The point defect V$_{\mathrm{In}}$ in monoclinic indium gallium zinc oxide (InGaZnO$_{4}$) in P2/m, monoclinic (with its cations ordered, on the In site with 6 O neighbours at a mean 2.19 Å, net spin 2 μB at charge -1 and 1 μB at charge -2) was studied in HSE06 (remark: one charge is never the lowest (negative U)), where its mass-weighted displacement ΔQ between the charge states (-1/-2) equals 2.94 amu^½ Å and its largest displacement of an atom between the charge states (-1/-2) equals 0.19 Å.
Within HSE06, the point defect As$_{\mathrm{Hf}}$ in monoclinic HfO$_{2}$ in P2$_{1}$/c, monoclinic (net spin 1 μB at charge -4 and 0 μB at charge -5) (remark: it has rearranged away from the named sites; one charge is never the lowest (negative U)) is found to have a mass-weighted displacement ΔQ between the charge states (-4/-5) of 3.29 amu^½ Å and a largest displacement of an atom between the charge states (-4/-5) of 0.18 Å.